{"compound": "Si28B24N54C8H10 model of amorphous SiBCN with 8 at.% hydrogen", "system": "reaction B-N + H2O → B-OH + H-N of one molecule with one B-N bond, at one 1.44 Å bond picked for a low product, with the attacked B bonded to 2 N and 1 C, and the leaving N to 1 H and 2 B at angles of 104° and 114° to the bond, at the transition state", "method": "r2SCAN+rVV10", "remark": "the glass is a bond-switching model", "Bader effective charge of the B being attacked [e]": 2.16, "Bader charge on the leaving N atom [e]": -1.86, "partial charge (Bader) on the molecule's O [e]": -1.36, "net atomic charge of the transferred H from Bader analysis [e]": 0.58}
{"compound": "amorphous sp²-bonded BN", "system": "reaction B-N + NH3 → B-NH2 + H-N of one molecule with one B-N bond, at one 1.48 Å bond picked for a low transition state, with the attacked B bonded to 3 N, and the leaving N to 3 B at angles of 102° and 143° to the bond, with the molecule beside it, before it reacts", "method": "r2SCAN+rVV10", "remark": "the glass is a bond-switching model", "Bader effective charge of the B being attacked [e]": 2.28, "Bader charge on the leaving N atom [e]": -2.23, "partial charge (Bader) on the molecule's N [e]": -1.42, "net atomic charge of the transferred H from Bader analysis [e]": 0.46}